First-principles data

- Mn2Rh4SnGe (P4/mmm): r²SCAN magnetization M 1.26 μ_B/atom
- Sn2SbO6 (Cc): r2SCAN+rVV10 magnetization M 0.00 μ_B/atom
- BaMo2O7 (Cmc21): r²SCAN magnetization M 0.00 μ_B/atom
- Pd6Sn2Ge (P-6): r²SCAN magnetization M 0.00 μ_B/atom
- CdZnGe2P4 (I-4): HSE06 magnetization M 0.00 μ_B/atom
- SrRhN2 (P4/mmm): r²SCAN magnetization M 0.00 μ_B/atom
- Mn3Si (Pm-3n): OFR2 magnetization M 0.00 μ_B/atom
- K2SiO3 (Cmcm): r²SCAN magnetization M 0.00 μ_B/atom
- V2Co3RhGa2 (Pn-3m): r²SCAN magnetization M 0.50 μ_B/atom
- HgZnSe2 (I-42d): r²SCAN magnetization M 0.00 μ_B/atom
- Ag2Cu3O6 (C2/m): r²SCAN (remark: the magnetic order is undecided) magnetization M 0.08 μ_B/atom
- In3AsS6 (C2/c): r2SCAN+rVV10 magnetization M 0.00 μ_B/atom
- BaPtAs2O5 (Pnma): r²SCAN magnetization M 0.00 μ_B/atom
- Zr2Mn5Sn3 (P4mm): r²SCAN magnetization M 1.13 μ_B/atom
- Ga4O5 (C2/m): r²SCAN magnetization M 0.00 μ_B/atom
- Mg5O3 (R-3m): r²SCAN magnetization M 0.00 μ_B/atom
- MnPdPt2 (P4/mmm): r²SCAN magnetization M 1.19 μ_B/atom
- ScWAs3 (Pbcm): r2SCAN+rVV10 magnetization M 0.00 μ_B/atom
- MoMn4C2 (P21): r²SCAN magnetization M 0.00 μ_B/atom
- Ca4P2Se (Pbam): r²SCAN magnetization M 0.00 μ_B/atom
- MnZn2Ga2P4 (P3m1): r2SCAN+rVV10 magnetization M 0.00 μ_B/atom
- In4Sb3As (P-43m): r2SCAN+rVV10 magnetization M 0.00 μ_B/atom
- TaNb3C4 (R-3m): r²SCAN magnetization M 0.00 μ_B/atom
- BaSn2O5 (C2/m): r²SCAN magnetization M 0.00 μ_B/atom